Q: What does revTPSS give for Al1 Cu2 Ga1 O4 (P-3m1) (uniaxial strain ∥ [11-20]: -1%) (remark: doubtful)?
A: The harmonic mean of the directional hole effective masses is 2.712 m_e.

Task: estimate the WC result for Na4HgAs2 (R-3m).
Answer: harmonic mean of the directional hole effective masses 0.590 m_e, Voigt–Reuss–Hill shear modulus 11.29 GPa, isotropic Young's modulus in the Voigt–Reuss–Hill (VRH) scheme 29.04 GPa, C11 43.76 GPa and C12 10.14 GPa

Task: estimate the DFT (PBE) result for magnesite (MgCO3) (R-3c) (-1.5% biaxial strain in the (11-20) plane) (remark: doubtful).
Answer: harmonic mean of the directional hole effective masses 3.013 m_e

Task: estimate the DFT (PBEsol) result for Cd3 Se4 Zn1 (P21) (under uniaxial strain of +1.5% in the [001] direction, other dimensions fixed).
Answer: harmonic mean of the directional hole effective masses 0.168 m_e, ΔE vs. the undeformed cell 1.149 meV per atom and tension-positive uniaxial stress 1.164 GPa

Q: What does vdW-DF2 give for Al1 As1 Ga5 P5 (Cm) (biaxial ε∥ = -1%, (001) plane)?
A: The harmonic mean of the directional hole effective masses is 0.239 m_e.

Q: What does DFT (LDA) give for Al2 O6 Sc1 Y1 (P-3m1) (5 GPa)?
A: The harmonic mean of the directional hole effective masses is 1.093 m_e.

Q: What does DFT (PBEsol) give for tetragonal perovskite RbTaO3 (P4mm) (remark: doubtful)?
A: The harmonic mean of the directional hole effective masses is 1.438 m_e.

Task: estimate the DFT (PBEsol) result for Al1 Ga5 P6 (P3m1) (uniaxial strain ∥ [1-100]: +1%).
Answer: harmonic mean of the directional hole effective masses 0.256 m_e

Task: estimate the DFT (PBEsol) result for Na4LiH5 (I4/mmm).
Answer: harmonic mean of the directional hole effective masses 0.760 m_e, Voigt–Reuss–Hill shear modulus 22.98 GPa, isotropic Young's modulus in the Voigt–Reuss–Hill (VRH) scheme 53.17 GPa, C11 58.06 GPa and C12 7.78 GPa

Q: What does DFT (PBEsol) give for Be1 Cr1 N2 (P63/mmc)?
A: The harmonic mean of the directional hole effective masses is 0.881 m_e.

Task: estimate the PBE+D4 result for Al1 In1 Sb2 (P-4m2) (uniaxial strain ∥ [001]: +0.8%).
Answer: harmonic mean of the directional hole effective masses 0.083 m_e, ΔE vs. the undeformed cell 0.278 meV per atom and tension-positive uniaxial stress 0.350 GPa

Task: estimate the DFT (LDA) result for Al2 Ga2 In1 P5 (Imm2) (biaxial ε∥ = -3.6%, (010) plane).
Answer: harmonic mean of the directional hole effective masses 0.273 m_e, ΔE vs. the undeformed cell 30.03 meV per atom and ⟨σ∥⟩ (tension positive) -6.446 GPa

Q: What does DFT (LDA) give for Cl6 K1 Pb2 Rb1 (P4/mmm)?
A: The harmonic mean of the directional hole effective masses is 0.135 m_e.

Q: What does PBE+D3(BJ) give for Bi2 S3 Sb2 Te3 (R3m) ((001) biaxial strain, ε∥ = +3%, ε⊥ = 0)?
A: The harmonic mean of the directional hole effective masses is 0.347 m_e, the ΔE vs. the undeformed cell is 16.48 meV per atom and the ⟨σ∥⟩ (tension positive) is 2.966 GPa.

Task: estimate the DFT (PBE) result for F3 O4 P1 Sn3 (R3) (uniaxial strain ∥ [1-100]: +1.6%) (remark: doubtful).
Answer: harmonic mean of the directional hole effective masses 4.021 m_e

Task: estimate the mBJ result for SnZrSi2O8 (I-4m2).
Answer: harmonic mean of the directional hole effective masses 2.801 m_e

Q: What does rSCAN give for Mo1 Se6 Te2 W3 (Pmm2)?
A: The harmonic mean of the directional hole effective masses is 0.916 m_e.

Task: estimate the PBE+D3(BJ) result for Cd1 Mg1 S10 (C2/m) (remark: doubtful).
Answer: harmonic mean of the directional hole effective masses 0.591 m_e

Q: What does vdW-DF2 give for O6 Sr2 Ti1 Zr1 (I4/m) (remark: doubtful)?
A: The harmonic mean of the directional hole effective masses is 1.954 m_e.

Q: What does DFT (r2SCAN) give for Sn2ZrHfO6 (P4/mmm) (remark: doubtful)?
A: The harmonic mean of the directional hole effective masses is 0.425 m_e.

Task: estimate the DFT (PBE) result for B2 Mg1 O6 Zr1 (R-3) (biaxial ε∥ = -1.5%, (0001) plane).
Answer: harmonic mean of the directional hole effective masses 2.119 m_e, ΔE vs. the undeformed cell 4.579 meV per atom and ⟨σ∥⟩ (tension positive) -4.838 GPa

Task: estimate the PBEsol+D3 result for Ge1 O8 Si2 Sn1 (Cmm2) ((100) biaxial strain, ε∥ = +1.6%, ε⊥ = 0).
Answer: harmonic mean of the directional hole effective masses 1.428 m_e

Task: estimate the DFT (r2SCAN) result for beta-CrPO4 ((001) biaxial strain, ε∥ = +3%, ε⊥ = 0) (remark: not the ground state).
Answer: harmonic mean of the directional hole effective masses 2.261 m_e, largest on-site spin moment 2.875 Bohr magnetons, ΔE vs. the undeformed cell 20.06 meV per atom and ⟨σ∥⟩ (tension positive) 10.45 GPa
Measurements on unstrained CrPO4 (β, CrVO4 type, Cmcm) find an ordered moment of 2.5 μB (for Cr, neutron diffraction).

Task: estimate the DFT (r2SCAN) result for Hf1 O8 Ti2 Zr1 (P2).
Answer: harmonic mean of the directional hole effective masses 1.960 m_e